Calculated properties

compound  symmetry  method  result
InTi4N3  P6_3/mmc  r2SCAN meta-GGA  absorption cross section per particle volume (C_abs/V) for a small sphere immersed in water, 400 to 700 nm 19 μm²/μm³; absorption cross section per particle volume (C_abs/V) for a small sphere immersed in water, 700 to 1350 nm 3.8 μm²/μm³
Ba3Ga10GeO20  C2/m  r2SCAN meta-GGA  effective mass of holes in the b direction 1.9 m_0; hole effective mass m_h* at 18° to the [10−1] axis 27 m_0; hole effective mass at 34° from the normal to the ab plane 29 m_0
FrRa2Ni2F9  R3m  r2SCAN+U  magnitude of the Ni spin magnetic moment with spin-orbit coupling 1.73 Bohr magnetons
SrNiPtGa2  P4/nmm  r2SCAN meta-GGA  interband contribution to ε_2 at 3 eV 6.5; interband contribution to ε_2 at 5 eV 5.3
Ca3MgNi8  R3m  r2SCAN meta-GGA  bulk modulus B 108 GPa
Cs2Ag2PbF6  C2/m  r2SCAN meta-GGA  Pb 6p orbital occupancy per atom 0.7; lead 6p band centre (filled states only, valence band top at zero) -3.81 eV; F 2p orbital occupancy per atom 5.7; fluorine 2p band centre (filled states only, valence band top at zero) -3.01 eV
Pb2(SO4)F2 (lead fluoride sulfate)  C2/c  r2SCAN meta-GGA  m_h* along c 0.80 m_0; effective mass of holes in the b direction 0.85 m_0
Ru2TaGe  I4/mmm  r2SCAN meta-GGA  shortest Ru–Ge bond length 2.68 Å; shortest Ru–Ta bond length 2.68 Å